| Crystal | Space group | System | Method | Calculated smallest direct gap [eV] |
|---|---|---|---|---|
| GeSn2S3Se3 | Cm | - | hybrid DFT (HSE06) | 1.362 |
| In5AlP6 (indium aluminum phosphide) | P-4m2 | ε_[001] = -1.2%, uniaxial | HSE06@PBE | 1.478 |
| GeSi4 | Imma | - | DFT (r2SCAN) | 0.686 |
| NaLiB2Br8 | Amm2 | - | HSE06@PBE | 5.894 |